HSE06-D3(BJ)//r2SCAN+rVV10 predicts that H2 adsorbed on amorphous Si3N4 with 4.3 NH2 and 4.3 NH per nm², carrying the product of N-H* + Ru(acac)3 → N-Ru(acac)2* + Hacac (2.33 nm² supercell) (remark: not checked against measurements; one patch of a glass that a learned potential made; the slab has a lower form) has a non-dissociative adsorption energy (negative if bound) of -0.10 eV. ωB97M-V//r2SCAN+rVV10 gives the reaction Mo(CO)6 → Mo(CO)5* + CO at a full inhibitor layer of octylphosphonic acid (bound by OctPO3H2 → OctPO3H2*; 4.5 per nm²), less one molecule per cell, on amorphous Al2O3 with 7.2 OH per nm² (1.11 nm² cell) (remark: not checked against measurements; a higher saddle may lie on the way; an unconfirmed saddle; one patch of a glass that a learned potential made; the reference layer relaxed to a lower form; the slab has a lower form) an energy of the transition state with respect to the separated reactants of 1.51 eV and an activation energy Ea referenced to the adsorbed state of 2.20 eV. rev-vdW-DF2//r2SCAN+rVV10 predicts that the reaction N-H* + Hf(NEtMe)4 → N-Hf(NEtMe)3* + HNEtMe (Hf(NEtMe)4 = tetrakis(ethylmethylamido)hafnium) on NH/TiN(111) (1 ML, adsorbed at the next-layer N sites) (1.47 nm² supercell) (remark: r2SCAN+rVV10 missed its lab check on barriers; from a constrained structure, not a true saddle) has an activation energy Ea referenced to the adsorbed state of 1.13 eV and an energy of the transition state with respect to the separated reactants of 0.29 eV. transition-state theory on rev-vdW-DF2//r2SCAN+rVV10 gives the reaction [CH3S]* + Ru(tmm)(CO)3 → [CH3S]Ru(tmm)(CO)2* + CO (Ru(tmm)(CO)3 = tricarbonyl(trimethylenemethane)ruthenium) at a full inhibitor layer of methanethiol (bound by MeSH → CH3S* + ½ H2; 6.1 per nm²), less one molecule per cell, on clean Cu(111) (supercell area 1.48 nm², p_gas = 10 Pa) (remark: not checked against measurements; the separated products may be too high; with estimated vibrations) a log10[k_des(product) (s⁻¹)] at 250 °C of 7.2. transition-state theory on r2SCAN+rVV10 gives Si2Cl6 adsorbed on a full inhibitor layer of aniline (bound by aniline → C6H6N* + ½ H2; 2.7 per nm²), less one molecule per cell, on clean W(110) (supercell area 1.48 nm², p_gas = 10 Pa) (remark: not checked against measurements; with estimated vibrations) a common logarithm of the fraction of sites occupied by the intact molecule at equilibrium at 400 °C, disregarding reactions of -7.8. transition-state theory on optB88-vdW//r2SCAN+rVV10 gives the reaction C4H11O3Si* + H2 → Si(nBu)(OH)3 + H* at a full inhibitor layer of butyltrihydroxysilane (bound by Si(nBu)(OH)3 → SiC4H11O3* + ½ H2; 5.1 per nm²) on bare Ru(0001) (1.57 nm² cell, gas at 10 Pa) (remark: r2SCAN+rVV10 missed its lab check on layers' densities and losses; other bonds change too) a log10 of the back-reaction rate constant in s⁻¹ at 250 °C of 11.6, an Arrhenius-form activation energy for release of the gaseous product from the surface at 250 °C of 1.38 eV and a log10[k_des(product) (s⁻¹)] at 250 °C of 9.9. transition-state theory on rev-vdW-DF2//r2SCAN+rVV10 predicts that the reaction MoCl5 → MoCl4* + Cl* at a full inhibitor layer of butyltrihydroxysilane (bound by Si(nBu)(OH)3 → SiC4H11O3* + ½ H2; 5.2 per nm²), less one molecule per cell, on clean Mo(110) (supercell area 1.54 nm², p_gas = 10 Pa) (remark: not checked against measurements; each molecule is taken to wait as the bound ion; from a constrained structure, not a true saddle; the adsorbed precursor is ionized, so this holds only at about one per cell; the reference layer relaxed to a lower form; the top is only an upper limit; the top may be a constrained point on the way into the layer; with estimated vibrations) has an Arrhenius parameter Ea for the rate constant from the adsorbed state at 400 °C of 1.46 eV, a log10 of the rate constant from the adsorbed state in s⁻¹ at 400 °C of 1.0 and a log10 of the forward turnover frequency in s⁻¹ at 400 °C, neglecting the reverse reaction of -1.8. optB88-vdW//r2SCAN+rVV10 gives (cyclopentadienyl)trimethoxohafnium adsorbed on a full inhibitor layer of aniline (bound by aniline + OH* → C6H6N* + H2O; 4.2 per nm²) on a-HfO2 slab with 6.7 surface OH per nm² (1.19 nm² supercell) (remark: not checked against measurements; one patch of a glass that a learned potential made) a non-dissociative adsorption energy (negative if bound) of -0.85 eV. transition-state theory on rev-vdW-DF2//r2SCAN+rVV10 predicts that the reaction Co(CO)2* + H2 → CoH(CO)2* + H* (with that H on an atom that held the fragment) on methylated amorphous SiO2 (a model of SiOCH), with 2.8 Si-CH3 and 1.4 OH per nm², carrying the product of O-H* + CoCp(CO)2 → O-Co(CO)2* + CpH (supercell area 1.45 nm², p_gas = 10 Pa) (remark: not checked against measurements; a structure isn't fully relaxed; one patch of a glass that a learned potential made; the product can fall back, so it assumes a further step that takes 1 s; the slab may have a lower form; with estimated vibrations) has a log10 of the net turnover frequency in s⁻¹ at 150 °C, neglecting competing reactions of -10.1, a log10 of the net turnover frequency in s⁻¹ at 250 °C, neglecting competing reactions of -10.3, a log10 of the net turnover frequency in s⁻¹ at 350 °C, neglecting competing reactions of -10.4 and a log10 of the net turnover frequency in s⁻¹ at 450 °C, neglecting competing reactions of -10.6. rev-vdW-DF2//r2SCAN+rVV10 gives the reaction RuCpEt(CO)2 → Ru(C5H5)Et(CO)* + CO (RuCpEt(CO)2 = dicarbonyl(cyclopentadienyl)(ethyl)ruthenium) on model of the native oxide film on cobalt, wurtzite CoO(0001) with bridging OH at a surface density of 5.7 nm⁻² (1.40 nm² supercell) (remark: r2SCAN+rVV10 missed its lab check on barriers; a higher saddle may lie on the way; this method nearly closes the oxide's gap) an activation energy Ea referenced to the adsorbed state of 1.50 eV and an energy of the transition state with respect to the separated reactants of 0.97 eV. HSE06-D3(BJ)//r2SCAN+rVV10 predicts that the reaction N-H* + Ru(EtCp)2 → N-Ru(EtCp)* + EtCpH (Ru(EtCp)2 = bis(ethylcyclopentadienyl)ruthenium) at a full inhibitor layer of butanethiol (bound by BuSH + NH2* → C4H9S* + NH3; 3.4 per nm²), less one molecule per cell, on Si(100)-(2×1), with one NH2 and one H on each dimer, and every NH2 on the same side of the row (1.18 nm² cell) (remark: not checked against measurements; crowded by its periodic images) has an activation energy Ea referenced to the adsorbed state of 3.64 eV. transition-state theory on optB88-vdW//r2SCAN+rVV10 gives the reaction C5H7O2* + H2 → Hacac + H* at a full inhibitor layer of acetylacetone (enol) (bound by Hacac + OH* → C5H7O2* + H2O; 2.5 per nm²) on disordered RuO2 layer on Ru(0001), with 3.8 OH per nm² (a model of ruthenium's native oxide) (1.57 nm² cell, gas at 10 Pa) (remark: r2SCAN+rVV10 missed its lab check on layers' densities and losses; its electronic state is in doubt; may be too slow, as its settled product isn't used; one patch of a glass that a learned potential made) an Arrhenius parameter Ea for the rate constant from the adsorbed state at 250 °C of 1.34 eV, a log10 of the rate constant from the adsorbed state in s⁻¹ at 250 °C of -0.4, a log10 of the back-reaction rate constant in s⁻¹ at 250 °C of 6.4, an Arrhenius-form activation energy for release of the gaseous product from the surface at 250 °C of 1.45 eV, a log10[k_des(product) (s⁻¹)] at 250 °C of 4.0 and a log10 of the reaction probability per surface collision at 250 °C of -15.2. transition-state theory on HSE06-D3(BJ)//r2SCAN+rVV10 gives the reaction O-H* + Ru(EtCp)2 → O-Ru(EtCp)* + EtCpH (Ru(EtCp)2 = bis(ethylcyclopentadienyl)ruthenium) at a full inhibitor layer of (dimethylamino)trimethylsilane (bound by SiMe3(NMe2) + H* → SiC3H9* + C2H7N; 2.8 per nm²), less one molecule per cell, on hydroxylated wurtzite ZnO(0001), with 5.6 bridging OH per nm² (1.44 nm² cell, gas at 10 Pa) (remark: not checked against measurements; an unconfirmed saddle; the polar slab has an unscreened field; with estimated vibrations) an Arrhenius parameter Ea for the rate constant from the adsorbed state at 250 °C of 2.60 eV, a log10 of the rate constant from the adsorbed state in s⁻¹ at 250 °C of -12.1, a log10 of the back-reaction rate constant in s⁻¹ at 250 °C of 10.1 and a log10 of the reaction probability per surface collision at 250 °C of -21.0. HSE06-D3(BJ)//r2SCAN+rVV10 predicts that the reaction Si-H* + Si3H8 → Si-SiH(SiH3)2* + H2 on Si0.5Ge0.5(100)-(2×1):H (1 H per dimer atom) (1.22 nm² supercell) (remark: not checked against measurements; one random arrangement of the alloy) has a reaction energy before product desorption, relative to the separated reactants of -0.82 eV, an energy of the separated products relative to the separated reactants of -0.73 eV and a by-product desorption energy of 0.09 eV. optB88-vdW//r2SCAN+rVV10 predicts that H2 adsorbed on AlN(0001), with NH2 on three in four of the top Al atoms and NH3 on the rest, carrying the product of RuCpEt(CO)2 → Ru(C5H5)Et(CO)* + CO (1.00 nm² supercell) (remark: not checked against measurements; the polar slab has an unscreened field; the precursor's own reaction is doubtful) has a non-dissociative adsorption energy (negative if bound) of -0.13 eV. transition-state theory on r2SCAN+rVV10 predicts that the reaction O-H* + MoCl5 → O-MoCl4* + HCl at a full inhibitor layer of acetic acid (bound by AcOH + OH* → C2H3O2* + H2O; 4.1 per nm²), less one molecule per cell, on amorphous MoO3 with 4.1 OH per nm² (a model of molybdenum's native oxide) (1.46 nm² cell, gas at 10 Pa) (remark: not checked against measurements; a structure isn't fully relaxed; from a constrained structure, not a true saddle; one patch of a glass that a learned potential made; the products lie above the transition state; the reference layer relaxed to a lower form; with estimated vibrations) has a log10 of the net turnover frequency in s⁻¹ at 250 °C, neglecting competing reactions of 2.6, a log10 of the net turnover frequency in s⁻¹ at 400 °C, neglecting competing reactions of 2.4 and a log10 of the net turnover frequency in s⁻¹ at 550 °C, neglecting competing reactions of 2.2.